crystal & space group & case & method & remark & result \\
\hline
lone Sc atom on a substrate-free pristine 1T-PtSe$_{2}$ single layer & - & where it lands, in a periodic sheet of 48 atoms & HSE06+rVV10 on r²SCAN+rVV10 geometries & - & highest filled level relative to the vacuum (on the atom's side) -5.30 eV; lowest empty level relative to the vacuum (on the atom's side) -4.39 eV \\
BPSG (Si$_{28}$B$_{6}$P$_{4}$O$_{75}$ model, Si:B:P = 14:3:2) & - & one Xe atom, at one cell's bottleneck, in a ring of 5 Si, 2 P and 7 O atoms, centred 0.87 Å from the nearest atom of the undisturbed glass, closest contact Xe to O 2.87 Å & PBE0-D3(BJ) on r²SCAN+rVV10 geometries & not checked against measurements; the glass is a bond-switching model; bonds of the glass change; counted from a lower form of the glass & barrier to permeation (highest point of the easiest path through the glass, relative to the free gas) 1.99 eV; barrier to diffusion (highest point of the easiest path through the glass, relative to the lowest site) 2.14 eV \\
wurtzite AlN & P6$_{3}$mc, No. 186 & As$_\text{N}$, charge +3, spin 1/2, about C1 symmetry, nucleus: Al with 4 N at 1.86 to 1.91 Å, 4.97 Å from the atom with the most spin & r²SCAN on HSE06 geometries & - & net spin on the atom (in its Voronoi cell) 0.008 electrons \\
bare W(110) slab & - & (cyclopentadienyl)tris(dimethylamido)hafnium adsorbed on a full inhibitor layer of 1,3-dimethylimidazol-2-ylidene (bound by IMe → C5H7N2* + ½ H2; 3.4 per nm²), less one molecule per cell,, 1.48 nm² cell & rev-vdW-DF2//r²SCAN+rVV10 & not checked against measurements; its electronic state is in doubt & molecular adsorption energy (negative if bound) -0.82 eV \\